DFT results

evGW0@r2SCAN predicts that tetragonal NaHgSbSe4 (I-4) (on the lattice of NaHgSbS4) has a calculated band gap of 2.25 eV.